compound, symmetry, case, method, result, experiment
K2NiF4-type Sr2FeO4, -, transition: Curie, PBE force theorem, θCW (magnetic force theorem) 834 K; width of the magnon spectrum from force-theorem calculations 273 meV, -
CuMn2Se4, Fd-3m, transition: Curie, PBE force theorem, θCW (magnetic force theorem) 226 K; width of the magnon spectrum from force-theorem calculations 45 meV; spin-wave stiffness D from the magnetic force theorem 335 meV Å², -
Zn3FeSe4, P-4m2, transition: Néel, PBE force theorem, θCW (magnetic force theorem) -516 K; width of the magnon spectrum from force-theorem calculations 87 meV; spin-wave velocity (magnetic force theorem) 36.0 km s⁻¹, -
MnCu4In, P63mc, transition: Curie, PBE force theorem, θCW (magnetic force theorem) 127 K; width of the magnon spectrum from force-theorem calculations 27 meV, -
CoTeSe, Pmn21, transition: Curie, PBE force theorem, θCW (magnetic force theorem) 232 K; width of the magnon spectrum from force-theorem calculations 212 meV; spin-wave stiffness D from the magnetic force theorem 471 meV Å², -
NiTeO4, Pnc2, transition: Néel, PBE force theorem, θCW (magnetic force theorem) -232 K; width of the magnon spectrum from force-theorem calculations 90 meV; spin-wave velocity (magnetic force theorem) 33.7 km s⁻¹, -
Mg3Mn2VO6, C2, transition: Curie, PBE force theorem, θCW (magnetic force theorem) -792 K, -
BaMn2N2, I4/mmm, transition: Néel, PBE force theorem, θCW (magnetic force theorem) -3321 K; width of the magnon spectrum from force-theorem calculations 325 meV; spin-wave velocity (magnetic force theorem) 77.5 km s⁻¹, -
MnFePt2, Pmmm, transition: Néel, PBE force theorem, θCW (magnetic force theorem) -600 K, -
Fe8P, R-3, transition: Curie, PBE force theorem, θCW (magnetic force theorem) 1624 K; width of the magnon spectrum from force-theorem calculations 738 meV; spin-wave stiffness D from the magnetic force theorem 306 meV Å², -
FeV2Se4, C2/m, transition: Néel, PBE force theorem, θCW (magnetic force theorem) -237 K, -
Sr2MnOsO6, C2/c, transition: Curie, PBE force theorem, θCW (magnetic force theorem) -315 K; width of the magnon spectrum from force-theorem calculations 228 meV; spin-wave stiffness D from the magnetic force theorem 1394 meV Å², -
SrMn2H6, I41md, transition: Curie, PBE force theorem, θCW (magnetic force theorem) 1307 K; width of the magnon spectrum from force-theorem calculations 419 meV; spin-wave stiffness D from the magnetic force theorem 246 meV Å², -
L21 Co2MnGe, -, transition: Curie, PBE force theorem, θCW (magnetic force theorem) 960 K; width of the magnon spectrum from force-theorem calculations 637 meV; spin-wave stiffness D from the magnetic force theorem 646 meV Å², "Co2MnGe (Fm-3m): spin-wave stiffness = 380 meV Å² (film, 298 K, Brillouin light scattering)"
LiCuFe2Se4, Pc, transition: Curie, PBE force theorem, θCW (magnetic force theorem) -1286 K; width of the magnon spectrum from force-theorem calculations 234 meV, -
Mn2ZnPo4, Fd-3m, transition: Curie, PBE force theorem, θCW (magnetic force theorem) 321 K; width of the magnon spectrum from force-theorem calculations 56 meV; spin-wave stiffness D from the magnetic force theorem 264 meV Å², -